{"formula": "SnZnSe2", "sg": "P4/mmm", "xc": "PBEsol", "remark": "without LO-TO splitting", "ω_max(Γ) [cm⁻¹]": 145}